Calculated properties

Cd7Zn24AlPTe31 (space group R3m) / HSEsol / E_f -0.6 eV per atom
LiCaLaWO6 (space group Pc) / r²SCAN / E_f -3.0 eV per atom